Simulation summary

Ru(CH2CHCHCH2)(CO)3* dissociation to Ru(CH2CHCHCH)(CO)3* + H* on CO/Ru(0001) with 7.5 CO species/nm², surface cell area 1.59 nm²; harmonic transition-state theory on RPBE//rev-vdW-DF2 (remark: may be too fast, as any rise to the separated fragments isn't counted; the reactant is unbound in this method, so this means little); decadic logarithm of the forward rate coefficient in s⁻¹ at 200 °C 0.7; decadic logarithm of the forward rate coefficient in s⁻¹ at 300 °C 3.0; decadic logarithm of the forward rate coefficient in s⁻¹ at 400 °C 4.6
reaction CoCp(CO)2* → Co(cyclo[CCHCHCHCH])(CO)2* + H* on Si-terminated CoSi2(111) precovered with 5.4 CH3 per nm², surface cell area 1.49 nm²; harmonic transition-state theory on optB88-vdW//rev-vdW-DF2 (remark: the same calculation in rev-vdW-DF2 missed its lab check on clean surfaces' barriers; the surface itself rearranges; may be too fast, as any rise to the separated fragments isn't counted); decadic logarithm of the forward rate coefficient in s⁻¹ at 200 °C 6.5; decadic logarithm of the forward rate coefficient in s⁻¹ at 300 °C 8.0; decadic logarithm of the forward rate coefficient in s⁻¹ at 400 °C 9.1; log10(reaction probability per collision from the gas) at 300 °C, site blocking by the layer ignored -0.4
the reaction N2H4* → NH2NH* + H* on Ir(111) precovered with 1.9 (EtCp) per nm², 1.61 nm² cell; harmonic transition-state theory on RPBE//rev-vdW-DF2; decadic logarithm of the forward rate coefficient in s⁻¹ at 200 °C 2.8; decadic logarithm of the forward rate coefficient in s⁻¹ at 300 °C 4.4; decadic logarithm of the forward rate coefficient in s⁻¹ at 400 °C 5.5; log10 kb (s⁻¹ per site, unit coverages) at 300 °C 2.4
reaction Ti(CH3CH(CH3)O)2N* → Ti(CH3CH(CH3)O)N* + CH3CH(CH3)O* on N/Ti-terminated TiN(100); harmonic transition-state theory on rev-vdW-DF2 (remark: this method missed its lab check on barriers); decadic logarithm of the forward rate coefficient in s⁻¹ at 200 °C -6.1; decadic logarithm of the forward rate coefficient in s⁻¹ at 300 °C -3.0; decadic logarithm of the forward rate coefficient in s⁻¹ at 400 °C -0.7; log10 kb (s⁻¹ per site, unit coverages) at 300 °C 9.2
Cl-loss step SiBr2Cl* → SiBr2* + Cl* on the ScSi(010) slab (Sc/Si-terminated, bulk cell edges c < a < b); harmonic transition-state theory on RPBE//rev-vdW-DF2 (remark: the barrier may be too low, as DFT didn't follow the whole path); decadic logarithm of the forward rate coefficient in s⁻¹ at 200 °C 11.3; decadic logarithm of the forward rate coefficient in s⁻¹ at 300 °C 11.5; decadic logarithm of the forward rate coefficient in s⁻¹ at 400 °C 11.6; log10 kb (s⁻¹ per site, unit coverages) at 300 °C 0.6
the reaction SiH3Cl* → SiH3* + Cl* on Si-terminated tetragonal MoSi2(112) precovered with 8.1 Cl per nm², 1.24 nm² cell; harmonic transition-state theory on optB88-vdW//rev-vdW-DF2 (remark: the same calculation in rev-vdW-DF2 missed its lab check on clean surfaces' barriers; the surface itself rearranges; the layer has a lower arrangement that the search missed; may include a further rebuilding of the surface); decadic logarithm of the forward rate coefficient in s⁻¹ at 200 °C -14.9; decadic logarithm of the forward rate coefficient in s⁻¹ at 300 °C -10.3; decadic logarithm of the forward rate coefficient in s⁻¹ at 400 °C -7.0
reaction ZrF4* + Si* → ZrF3* + SiF* on Si-terminated ZrSi2(021) (axes c < a < b); harmonic transition-state theory on RPBE//rev-vdW-DF2 (remark: the saddle is only one stage's, and another may be higher; DFT didn't follow the whole path); log10 of the forward rate constant in site⁻¹ s⁻¹ at 200 °C and unit coverages 10.5; log10 of the forward rate constant in site⁻¹ s⁻¹ at 300 °C and unit coverages 11.1; log10 of the forward rate constant in site⁻¹ s⁻¹ at 400 °C and unit coverages 11.6; log10 kb (s⁻¹ per site, unit coverages) at 300 °C 6.4
reaction Al(Me-amd)(CH3)2* → Al(CH3)2* + Me-amd* on Al-terminated NiAl(100), Me-amd: N,N'-dimethylacetamidinate; harmonic transition-state theory on RPBE//rev-vdW-DF2 (remark: the barrier may be far too high, as the path may not begin at the reactant's lowest pose); decadic logarithm of the forward rate coefficient in s⁻¹ at 200 °C 10.5; decadic logarithm of the forward rate coefficient in s⁻¹ at 300 °C 11.2; decadic logarithm of the forward rate coefficient in s⁻¹ at 400 °C 11.6; log10 kb (s⁻¹ per site, unit coverages) at 300 °C 7.4; log10 of the reactive uptake coefficient per gas-surface collision at T = 300 °C -2.0